Computed values

compound, case, method, remark, d_Ru-O [Å], length of the Ru-O bond to the substrate [Å], vertical distance above the highest heavy atom of the adsorbate-free surface [Å]
α-cristobalite SiO2(101) surface with 4.9 single silanol groups per nm², "Ru atom (in HORu; bonded to O, and to O of the surface) of the adsorbed product of the step O-Ru(C5H5)* + H2O + H2O → O-Ru(OH)* + CpH + H2O (earlier: RuCp2 binds at O-H and loses Cp as CpH), coverage 0.61 per nm²", r2SCAN+rVV10, the product may have lower forms, 1.95, 1.94, 0.6